Calculated properties

## Ac6ZnSi2S14 [P3]
r²SCAN+rVV10 results
mean Bader basin volume (Zn): 14.5 Å³
mean Bader basin volume (Ac): 24.0 Å³
mean Bader basin volume (Si): 5.5 Å³
mean Bader basin volume (S): 29.4 Å³

## Ba2ZnZrS5 [Cmc2_1]
r²SCAN+rVV10 results
mean Bader basin volume (Ba): 25.4 Å³
mean Bader basin volume (Zn): 13.4 Å³
mean Bader basin volume (Zr): 12.8 Å³
mean Bader basin volume (S): 29.1 Å³

## BaMg2Ga3 [Cmcm]
r²SCAN results
mean Bader basin volume (Ba): 28.5 Å³
mean Bader basin volume (Mg): 8.7 Å³
mean Bader basin volume (Ga): 33.5 Å³

## YZrRu4 [F-43m]
r²SCAN results
mean Bader basin volume (Y): 13.7 Å³
mean Bader basin volume (Zr): 14.4 Å³
mean Bader basin volume (Ru): 18.4 Å³